{"formula": "SiO2 on Si(001) under 1.5% biaxial tension", "case": "O atom (bonded to 2 Si at 1.63 to 1.64 Å with an angle of 133°; 2.5 Å from the defect's centre; 2.8 Å into the amorphous SiO2 from the interface) at an O vacancy (charge 0; 2.6 Å into the amorphous SiO2 from the interface) in a stack", "xc": "PBEsol ΔSCF on HSE06 geometries", "remark": "atoms' shifts narrowly missed their lab check; one small model of the interface", "E_B − ⟨E_B⟩ for O 1s (average taken inside the amorphous SiO2 without the defect) [eV]": -0.51, "initial-state contribution to the O 1s core-level shift relative to the mean line position inside defect-free amorphous SiO2 [eV]": -0.13, "final-state contribution to the O 1s core-level shift relative to the mean line inside defect-free amorphous SiO2 [eV]": -0.38}
{"formula": "reduced-density amorphous InGaZnO4 (ρ = 4.75 g cm⁻³)", "case": "O atom (neighbours Zn at 1.98 Å (which has 4 O), Zn at 1.99 Å (4 O), Zn at 2.02 Å (4 O), In at 2.07 Å (5 O)), defect-free, quenched sample 5", "xc": "LAK ΔSCF on r²SCAN geometries", "remark": "not checked against measurements; a learned potential made the glass", "O 1s BE shift vs. mean O BE of the defect-free film [eV]": 0.17}
{"formula": "a-HfO2/1L-WS2 heterostructure", "case": "O atom (bonded to 1 H at 0.97 Å and 1 Hf at 1.93 Å with an angle of 124°; 1.4 Å into the amorphous HfO2 from the interface) in a stack", "xc": "HSE06 ΔSCF on HSE06+D3(BJ) geometries", "remark": "atoms' shifts narrowly missed their lab check; one small model of the interface", "core-level shift (CLS) of O 1s from its mean binding energy at interior sites of the amorphous HfO2 [eV]": 0.09}
{"formula": "amorphous In-Ga-O with In:Ga = 1:5", "case": "O atom (neighbours Ga at 1.89 Å (which has 5 O), In at 2.11 Å (6 O), In at 2.14 Å (5 O); 2.81 Å from the defect) at an O vacancy holding one H (charge -1; as H on metal; the missing O was bonded to 1 In and 2 Ga; nearest metals Ga at 1.9 Å, In at 2.0 Å, Ga at 2.4 Å, Ga at 3.4 Å and Ga at 3.6 Å)", "xc": "LAK ΔSCF on r²SCAN geometries", "remark": "not checked against measurements; a learned potential made the glass; metals trap two of the electrons, and in HSE06 such forms are almost never as stable as charge +1; without the cell's charged background, about 0.2 eV higher per unit of positive charge", "O 1s BE shift vs. mean O BE of the defect-free film [eV]": -0.82}
{"formula": "clean m-HfO2(-111)", "case": "O atom (bonded to H and C, and to Hf of the surface; donating an H bond to O) of intact adsorbed acetylacetone (enol), coverage 0.76 per nm²", "xc": "PBEsol ΔSCF on r²SCAN+rVV10 geometries", "remark": "not checked against measurements; at best metastable, as a reacted form is lower", "core-level O 1s binding-energy shift (relative to O bonded to H and C in gaseous Hacac) [eV]": -0.68}
{"formula": "alpha-quartz SiO2", "sg": "P3221", "case": "interstitial Cu, charge +1, atom: O with 2 Si at 1.66 to 1.67 Å and 1 Cu at 1.91 Å, 1.9 Å from the defect", "xc": "PBEsol ΔSCF on r²SCAN geometries", "remark": "such values missed their lab check", "O 1s BE shift vs. pristine crystal [eV]": 1.85}
{"formula": "beta-Ga2O3", "sg": "C2/m", "case": "C on O's site next to interstitial Ga, charge +3, on the Ga site with 4 O at 1.84 to 1.87 Å and the O site with 3 Ga at 1.84 to 1.94 Å, atom: O with 1 C at 1.56 Å and 3 Ga at 1.98 to 2.17 Å, 1.6 Å from the defect", "xc": "r²SCAN ΔSCF", "remark": "such values missed their lab check", "ΔE_B(O 1s) relative to the same site in the perfect lattice [eV]": 2.66, "O 1s BE shift referenced to the mean over O sites in the pristine host [eV]": 2.78, "O 1s BE shift due to initial-state effects, relative to the same lattice site in the pristine bulk [eV]": 3.11, "screening contribution to the O 1s binding-energy shift with respect to the corresponding site in the pristine crystal [eV]": -0.45}
{"formula": "amorphous In-Ga-Zn oxide (In:Ga:Zn = 2:1:1)", "case": "O atom (of a hydroxyl; neighbours Ga at 1.89 Å (which has 4 O), Zn at 2.17 Å (5 O), In at 2.19 Å (5 O); H at 1.012 Å; 1.01 Å from the defect) at interstitial H (charge +1; as a hydroxyl; nearest metals Ga at 2.5 Å, In at 2.6 Å, In at 2.6 Å, Zn at 2.8 Å and In at 2.9 Å)", "xc": "LAK ΔSCF on r²SCAN geometries", "remark": "a learned potential made the glass; without the cell's charged background, about 0.2 eV higher per unit of positive charge", "O 1s BE shift vs. mean O BE of the defect-free film [eV]": 1.67}
{"formula": "amorphous In-Ga-Zn oxide (In:Ga:Zn = 1:3:2)", "case": "O atom (neighbours Zn at 1.98 Å (which has 4 O), Ga at 2.04 Å (5 O), In at 2.20 Å (5 O), Zn at 2.20 Å (5 O); 2.57 Å from the defect) at interstitial H (charge -1; as H on metal; nearest metals Zn at 1.8 Å, In at 1.8 Å, Ga at 2.6 Å, Zn at 2.9 Å and Zn at 3.0 Å)", "xc": "LAK ΔSCF on r²SCAN geometries", "remark": "not checked against measurements; a learned potential made the glass; usually not the lowest form at this charge; without the cell's charged background, about 0.2 eV higher per unit of positive charge", "O 1s BE shift vs. mean O BE of the defect-free film [eV]": -1.10}
{"formula": "alpha-SnO", "case": "hydrogen–hydrogen defect pair (H_i–H_i), charge 0, atom: O with 4 Sn at 2.19 to 2.25 Å, 2.3 Å from the defect", "xc": "r²SCAN ΔSCF", "remark": "such values missed their lab check", "O 1s BE shift vs. pristine crystal [eV]": -0.09, "initial-state contribution to the O 1s core-level shift relative to the perfect crystal [eV]": -0.07, "final-state term of the O 1s CLS (referenced to the defect-free bulk) [eV]": -0.02}
{"formula": "a-SiO2 on a-InGaZnO4", "case": "O atom (bonded to 1 H at 0.99 Å, 1 Ga at 1.89 Å, 1 In at 2.15 Å and 1 Zn at 2.27 Å; bonded to the added H; 1.4 Å into the amorphous InGaZnO4 from the interface) at an O vacancy with added 2 H (charge +2; 1.0 Å into the amorphous SiO2 from the interface) in a stack", "xc": "PBEsol ΔSCF on HSE06 geometries", "remark": "atoms' shifts narrowly missed their lab check; one small model of the interface; includes a wider rearrangement of the stack", "ΔE_B(O 1s) relative to the same atom in the defect-free system [eV]": 1.89, "O 1s ΔBE, initial-state part (with defect minus without, same atom) [eV]": 1.21, "O 1s chemical shift due to final-state effects, relative to the same atom in the defect-free system [eV]": 0.68}
{"formula": "clean NiAl(110) surface", "case": "O atom (in C5MoO5; bonded to C; one of 5 alike) of reacted Mo(CO)6 (split into C5MoO5 (on Al and Ni) and CO (on Ni)), coverage 1.08 per nm²", "xc": "PBEsol ΔSCF on r²SCAN+rVV10 geometries", "remark": "not checked against measurements; other products may be lower", "O 1s XPS chemical shift (work function of the adsorbate-free surface added) from O bound to C in gas-phase molybdenum hexacarbonyl [eV]": -2.48}
{"formula": "amorphous In-Ga-Zn-O (In:Ga:Zn = 2:1:2)", "case": "O atom (of a hydroxyl; neighbours In at 2.12 Å (which has 6 O), Zn at 2.15 Å (5 O), In at 2.34 Å (6 O); H at 1.005 Å; 1.0 Å from the defect) at interstitial H (charge +1; as a hydroxyl; nearest metals In at 2.5 Å, In at 2.7 Å, In at 2.8 Å, Zn at 2.8 Å and In at 2.9 Å)", "xc": "HSE06 ΔSCF on r²SCAN geometries", "remark": "a learned potential made the glass; includes a lasting rearrangement of the glass; without the cell's charged background, about 0.2 eV higher per unit of positive charge", "O 1s BE shift vs. mean O BE of the defect-free film [eV]": 0.98}
{"formula": "amorphous SiO2 on rutile SnO2(101)", "case": "O atom (bonded to 2 Si at 1.59 to 1.60 Å with an angle of 142°; 5.5 Å into the amorphous SiO2 from the interface) in a stack", "xc": "r²SCAN ΔSCF on HSE06 geometries", "remark": "atoms' shifts narrowly missed their lab check; one small model of the interface; includes this model's interface dipole", "core-level O 1s binding-energy shift (relative to the mean line inside the rutile SnO2) [eV]": 0.95}
{"formula": "amorphous In-Zn-O with In:Zn = 1:5", "case": "O atom (of a hydroxyl; neighbours Zn at 1.96 Å (which has 4 O), Zn at 2.03 Å (4 O), In at 2.46 Å (4 O); H at 0.976 Å; 0.98 Å from the defect) at interstitial H (charge -1; as a hydroxyl; nearest metals Zn at 2.3 Å, Zn at 2.4 Å, Zn at 2.4 Å, Zn at 2.5 Å and In at 2.8 Å)", "xc": "HSE06 ΔSCF on r²SCAN geometries", "remark": "a learned potential made the glass; it may ionize in a larger cell; metals trap two of the electrons, and in HSE06 such forms are almost never as stable as charge +1; without the cell's charged background, about 0.2 eV higher per unit of positive charge", "O 1s BE shift vs. mean O BE of the defect-free film [eV]": 1.05}
{"formula": "(001)-oriented monoclinic HfO2 on amorphous SiO2", "case": "O atom (bonded to 1 Si at 1.69 Å and 2 Hf at 2.06 to 2.15 Å; 1.9 Å from the defect's centre; 0.2 Å into the monoclinic HfO2 from the interface) at an O vacancy (charge 0; 0.2 Å into the monoclinic HfO2 from the interface) in a stack", "xc": "PBEsol ΔSCF on HSE06 geometries", "remark": "atoms' shifts narrowly missed their lab check; one small model of the interface", "ΔE_B(O 1s) relative to the same atom in the defect-free system [eV]": -0.13, "O 1s ΔBE, initial-state part (with defect minus without, same atom) [eV]": 0.16, "O 1s chemical shift due to final-state effects, relative to the same atom in the defect-free system [eV]": -0.29}
{"formula": "amorphous In-Ga-Zn-O (In:Ga:Zn = 5:1:3)", "case": "O atom (neighbours Zn at 1.98 Å (which has 4 O), In at 2.08 Å (5 O), In at 2.12 Å (5 O)), defect-free, quenched sample 4", "xc": "LAK ΔSCF on r²SCAN geometries", "remark": "not checked against measurements; a learned potential made the glass", "O 1s BE shift vs. mean O BE of the defect-free film [eV]": -0.66}
{"formula": "orthorhombic Hf0.5Zr0.5O2(100)/amorphous SiO2 stack", "case": "O atom (bonded to 2 Zr at 2.04 to 2.16 Å and 1 Hf at 2.07 Å; 2.4 Å from the defect's centre; 2.9 Å into the orthorhombic Hf0.5Zr0.5O2 from the interface) at an O vacancy (charge 0; 1.8 Å into the orthorhombic Hf0.5Zr0.5O2 from the interface) in a stack", "xc": "r²SCAN ΔSCF on HSE06 geometries", "remark": "atoms' shifts narrowly missed their lab check; one small model of the interface; the alloy is an ordered stand-in", "core-level O 1s binding-energy shift (relative to the mean line inside the orthorhombic Hf0.5Zr0.5O2 without the defect) [eV]": -0.32}
{"formula": "amorphous In-Ga-Zn-O (In:Ga:Zn = 2:2:1)", "case": "O atom (neighbours Zn at 1.89 Å (which has 4 O), In at 2.05 Å (5 O), In at 2.07 Å (6 O)), defect-free, quenched sample 2", "xc": "r²SCAN ΔSCF", "remark": "not checked against measurements; a learned potential made the glass", "O 1s BE shift vs. mean O BE of the defect-free film [eV]": -0.75}
{"formula": "amorphous In-Ga-Zn-O (In:Ga:Zn = 1:1:4)", "case": "O atom (of a hydroxyl; neighbours Ga at 1.94 Å (which has 5 O), Zn at 2.03 Å (4 O); H at 0.968 Å; 0.97 Å from the defect) at interstitial H (charge +1; as a hydroxyl; nearest metals Ga at 2.5 Å, Zn at 2.5 Å, Zn at 2.6 Å, Zn at 2.7 Å and In at 2.8 Å)", "xc": "HSE06 ΔSCF on r²SCAN geometries", "remark": "a learned potential made the glass; without the cell's charged background, about 0.2 eV higher per unit of positive charge", "O 1s BE shift vs. mean O BE of the defect-free film [eV]": 1.81}
{"formula": "a-SiO2 between two Mo(110) contacts (1.8 extra O/nm²)", "case": "O atom (bonded to 2 Si at 1.62 to 1.72 Å and 1 Mo at 2.42 Å; 2.3 Å into the amorphous SiO2 from the electrode's outer plane) in a stack", "xc": "r²SCAN ΔSCF", "remark": "atoms' shifts narrowly missed their lab check; one small model of the interface; the stack has a lower, rebuilt form; the shift's zero is unsure by a few tenths of an eV", "ΔBE(O 1s) vs. the mean in amorphous SiO2 at 3–5.5 Å from the metal [eV]": -0.03}
{"formula": "amorphous In-Ga-Zn-O (In:Ga:Zn = 1:4:1)", "case": "O atom (neighbours Ga at 1.82 Å (which has 4 O), Zn at 1.90 Å (4 O), Ga at 1.92 Å (3 O); 3.29 Å from the defect) at an O vacancy holding one H (charge -1; as H on metal; the missing O was bonded to 1 In and 2 Ga; nearest metals Ga at 1.7 Å, In at 1.8 Å, Ga at 2.3 Å, Ga at 3.2 Å and Ga at 3.3 Å)", "xc": "r²SCAN ΔSCF", "remark": "not checked against measurements; a learned potential made the glass; metals trap two of the electrons, and in HSE06 such forms are almost never as stable as charge +1; without the cell's charged background, about 0.2 eV higher per unit of positive charge", "O 1s BE shift vs. mean O BE of the defect-free film [eV]": -0.59}
{"formula": "amorphous In-Zn-O with In:Zn = 1:1", "case": "O atom (neighbours Zn at 2.04 Å (which has 4 O), Zn at 2.07 Å (4 O), In at 2.15 Å (5 O), In at 2.21 Å (6 O); 2.74 Å from the defect) at an O vacancy (charge 0; the missing O was bonded to 2 In and 2 Zn; nearest metals Zn at 1.6 Å, In at 2.0 Å, Zn at 2.1 Å, In at 2.3 Å and Zn at 3.4 Å)", "xc": "r²SCAN ΔSCF", "remark": "not checked against measurements; a learned potential made the glass; it may ionize in a larger cell", "O 1s BE shift vs. mean O BE of the defect-free film [eV]": -0.15}
{"formula": "amorphous In-Ga-Zn-O (In:Ga:Zn = 4:1:1)", "case": "O atom (of a hydroxyl; neighbours Ga at 1.99 Å (which has 5 O), In at 2.23 Å (6 O); H at 0.992 Å; 0.99 Å from the defect) at interstitial H (charge -1; as a hydroxyl; nearest metals Ga at 2.5 Å, In at 2.6 Å, In at 2.7 Å, Ga at 2.8 Å and In at 3.1 Å)", "xc": "LAK ΔSCF on r²SCAN geometries", "remark": "a learned potential made the glass; metals trap two of the electrons, and in HSE06 such forms are almost never as stable as charge +1; includes a lasting rearrangement of the glass; without the cell's charged background, about 0.2 eV higher per unit of positive charge", "O 1s BE shift vs. mean O BE of the defect-free film [eV]": 0.82}
{"formula": "amorphous In2O3", "case": "O atom (neighbours In at 2.10 Å (which has 5 O), In at 2.25 Å (6 O), In at 2.25 Å (6 O), In at 2.30 Å (6 O)), defect-free, quenched sample 1", "xc": "LAK ΔSCF on r²SCAN geometries", "remark": "not checked against measurements; a learned potential made the glass", "O 1s BE shift vs. mean O BE of the defect-free film [eV]": -0.01}
{"formula": "amorphous In-Ga-Zn-O (In:Ga:Zn = 1:1:2)", "case": "O atom (neighbours Zn at 1.98 Å (which has 3 O), In at 2.08 Å (6 O), In at 2.16 Å (6 O); 3.37 Å from the defect) at an O vacancy (charge 0; the missing O was bonded to 1 In and 2 Zn; nearest metals In at 1.8 Å, Zn at 1.8 Å, Zn at 2.2 Å, Zn at 2.8 Å and In at 3.4 Å)", "xc": "LAK ΔSCF on r²SCAN geometries", "remark": "not checked against measurements; a learned potential made the glass", "O 1s BE shift vs. mean O BE of the defect-free film [eV]": -1.13}
{"formula": "amorphous In-Ga-O with In:Ga = 1:1", "case": "O atom (of a hydroxyl; neighbours Ga at 1.92 Å (which has 5 O), In at 2.21 Å (4 O), In at 2.65 Å (7 O); H at 1.013 Å; 1.01 Å from the defect) at interstitial H (charge -1; as a hydroxyl; nearest metals Ga at 2.3 Å, In at 2.5 Å, In at 2.7 Å, In at 2.7 Å and In at 2.9 Å)", "xc": "r²SCAN ΔSCF", "remark": "a learned potential made the glass; metals trap two of the electrons, and in HSE06 such forms are almost never as stable as charge +1; without the cell's charged background, about 0.2 eV higher per unit of positive charge", "O 1s BE shift vs. mean O BE of the defect-free film [eV]": 0.32}
{"formula": "a-HfO2 on a-In3GaZn2O8", "case": "O atom (bonded to 4 Hf at 2.03 to 2.42 Å; 4.8 Å into the amorphous HfO2 from the interface) in a stack", "xc": "r²SCAN ΔSCF on HSE06 geometries", "remark": "atoms' shifts narrowly missed their lab check; one small model of the interface; includes this model's interface dipole", "core-level shift (CLS) of O 1s from its mean binding energy at interior sites of the amorphous In3GaZn2O8 [eV]": 0.08}
{"formula": "amorphous Ga-Zn-O with Ga:Zn = 2:1", "case": "O atom (neighbours Ga at 1.86 Å (which has 4 O), Zn at 1.99 Å (4 O), Zn at 2.00 Å (4 O), Zn at 2.09 Å (4 O)), defect-free, quenched sample 1", "xc": "r²SCAN ΔSCF", "remark": "not checked against measurements; a learned potential made the glass", "O 1s BE shift vs. mean O BE of the defect-free film [eV]": 0.01}
{"formula": "amorphous Ga-Zn-O with Ga:Zn = 5:1", "case": "O atom (neighbours Ga at 1.85 Å (which has 4 O), Ga at 1.87 Å (4 O), Ga at 2.03 Å (4 O); 2.97 Å from the defect) at an O vacancy (charge +2; the missing O was bonded to 3 Ga and 1 Zn; nearest metals Ga at 1.9 Å, Zn at 2.4 Å, Ga at 2.4 Å, Ga at 2.5 Å and Ga at 3.2 Å)", "xc": "LAK ΔSCF on r²SCAN geometries", "remark": "not checked against measurements; a learned potential made the glass; without the cell's charged background, about 0.2 eV higher per unit of positive charge", "O 1s BE shift vs. mean O BE of the defect-free film [eV]": 0.61}
{"formula": "amorphous In-Ga-Zn-O (In:Ga:Zn = 3:1:1)", "case": "O atom (neighbours In at 2.10 Å (which has 6 O), In at 2.12 Å (5 O), In at 2.14 Å (6 O)), defect-free, quenched sample 3", "xc": "HSE06 ΔSCF on r²SCAN geometries", "remark": "not checked against measurements; a learned potential made the glass", "O 1s BE shift vs. mean O BE of the defect-free film [eV]": -0.36}
{"formula": "α-Al2O3", "case": "beryllium dopant on an aluminum site (Be_Al), charge -1, atom: O with 1 Be at 1.63 Å and 3 Al at 1.85 to 1.97 Å, 1.6 Å from the defect", "xc": "HSE06 ΔSCF on r²SCAN geometries", "remark": "such values missed their lab check", "O 1s BE shift vs. pristine crystal [eV]": -0.33}